DFT results

| crystal | symmetry | system | method | defect formation energy for a midgap Fermi level, minimized over the allowed atomic chemical potentials [eV] | formation energy of H_i⁺ at the VBM [eV] |
|---|---|---|---|---|---|
| Rb2Ag2HfTe4 | P42/mcm, #132 | H interstitial | the study of a defect (r²SCAN, against HSE06's band edges) | 1.70 | 1.19 |